Calculated properties

| compound | symmetry | system | theory | remark | result |
|---|---|---|---|---|---|
| Cl-covered Si(100)-p(2×1) with all dimers doubly occupied (one Cl per dimer Si) | - | C atom (in C4H11O3P; bonded to 2 H and 2 C; C-C 1.53 Å) of reacted BuPO3H2 (bonded to the surface, from which Cl came loose), θ = 0.42 nm⁻² | HSE06 ΔSCF on r2SCAN+rVV10 geometries | its lab check passed, but had no case like this; other products may be lower | BE(C 1s) relative to E$_{vac}$ of the surface prior to adsorption (single-line experimental calibration) 290.72 eV |
| triniobium aluminide | Pm-3n | - | DFT-r2SCAN | not checked against measurements | area-normalized bulk ballistic conductance G$_{bal}$/A along [1-10] at 300 K 1.00 ×10¹⁵ S/m² |